Calculated properties

With DFT (r2SCAN), we obtain for FeNiB2 (111) in Amm2 (slab: large) a r2SCAN-calculated hydrogen adsorption energy ΔE_H of -0.48 eV, a r2SCAN-calculated chlorine adsorption energy ΔE_Cl of -0.88 eV and an E_ads(H) − E_ads(Cl) (r2SCAN) of 0.40 eV.
Calculations on SbAsOSeS in P21 with r²SCAN+D4 yield a density of 4.41 g cm⁻³.
With DFT (r2SCAN), we obtain for Sr5CaIr4O18 in P1 an atomic volume of 14.4 Å³ per atom.
With evGW0 from r²SCAN, we obtain for Ba2Sr4Al3Sb3O18 in P-3m1 a minimum direct band gap (evGW0) of 4.91 eV.
With DFT (r2SCAN), we obtain for the (310) surface of Hf5BN4 in I4/m a work function φ of 2.64 eV.
With DFT (r2SCAN), we obtain for Heusler Pd2MnGe in Fm-3m an E_f of -0.42 eV atom⁻¹.
With DFT (r2SCAN), we obtain for Yb6Nb13C18 in R-3 a shear modulus μ of 165 GPa and an elastic modulus of 401 GPa.
With hybrid DFT (HSE06), we obtain for beryllium silicon nitride in Pmc21 a theoretical energy band gap of 6.39 eV.
Calculations on HgBe2Te3 in Imm2 with r²SCAN+rVV10 yield an atomic volume of 25.8 Å³ per atom.
Calculations on Li3Mg5Ti14Si2O32 in P1 with r²SCAN+U yield a shear modulus μ of 68 GPa and an elastic modulus of 178 GPa.
Calculations on LiCu2B3S6 in I-42d with hybrid DFT (HSE06) yield a theoretical energy band gap of 2.80 eV.
Calculations on the (001) surface of CsHf2Te3Se in P21/m with r²SCAN+rVV10 yield a work function φ of 0.83 eV.
With r²SCAN+rVV10, we obtain for Mg3WN4 in I-42m a bulk modulus K of 135 GPa.
With DFT (r2SCAN), we obtain for ordered In0.25Ga0.75Sb (110) in Pmn21 a surface energy of 0.45 J/m^2.
With r²SCAN+rVV10, we obtain for the (111) surface of Pt9As6Te2 in Fm-3m a work function φ of 4.54 eV.
With r²SCAN+U, we obtain for KAg23YNi7F48 in P-1 a density of 5.94 g cm⁻³.
Calculations on Nb5O4 in I4/m with DFT (PBEsol) yield an E_f of -1.55 eV atom⁻¹.
With DFT (r2SCAN), we obtain for Cs2CeO3 in Cmc21 a STH binding energy of 0.51 eV and a hole polaron level above the VBM of 1.23 eV.
Calculations on Mn2Fe2Rh5Hg3 in Pmmm with DFT (r2SCAN) yield a density of 11.51 g cm⁻³, an energy above the lowest-energy combination of other phases of 51 meV/atom, a cohesive energy per atom of 3.91 eV atom⁻¹ and a density of states at the Fermi level of 0.50 per eV per atom.
With hybrid DFT (HSE06), we obtain for pyrochlore Er2V2O7 an E_f of -3.19 eV atom⁻¹.
With r²SCAN+D4, we obtain for TaWSe4 in P2/m a magnetization M of 0.00 μB per atom.
With r²SCAN+rVV10, we obtain for Sr3(BO3)P in P63/mmc a density of 3.88 g cm⁻³, an energy above the lowest-energy combination of other phases of -40 meV/atom and a cohesive energy per atom of 5.64 eV atom⁻¹.
With DFT (r2SCAN), we obtain for ReCo3Al4 in R-3m a shear modulus μ of 115 GPa and an elastic modulus of 291 GPa.
Calculations on ordered In0.3Al0.7Sb (100) in Cm with r²SCAN+rVV10 yield a surface energy of 0.61 J/m^2.
Calculations on CuAu2TaTe4 in Pma2 with r²SCAN+rVV10 yield an E_f of -0.23 eV atom⁻¹.
With DFT (r2SCAN), we obtain for Th2NiSi4Te2 in I4/mmm a theoretical energy band gap of 0.00 eV.
With DFT (r2SCAN), we obtain for NaLiPtCuSn2 in P21/c a shear modulus μ of 18 GPa and an elastic modulus of 49 GPa.
With r²SCAN+rVV10, we obtain for Zr2S (100) in Pnma a work function φ of 3.68 eV.
Calculations on KLa12BiSn2O24 in R3 with DFT (r2SCAN) yield an atomic volume of 17.9 Å³ per atom.
Calculations on ordered Sn0.5Ge0.5Te in P21/c with hybrid DFT (HSE06) yield a theoretical direct gap E_g^dir of 0.91 eV.
With DFT (r2SCAN), we obtain for Mg4CdO5 in C2/m an atomic volume of 10.1 Å³ per atom.
Calculations on Co7RhAs16O48 in C2/m with r²SCAN+U yield a highest magnetic moment on any atom of 2.67 μ_B, a net magnetization of 0.03 T and a FM stabilisation energy against the most favourable competing order of -7 meV per magnetic atom.